| crystal | symmetry | functional | remark | formation energy [eV/atom] |
|---|---|---|---|---|
| monoclinic Ti2ZrMoSe8 | C2/m | PET-OMat-S (machine-learned potential) | doubtful: it includes the strain energy of another functional's geometry | -0.96 |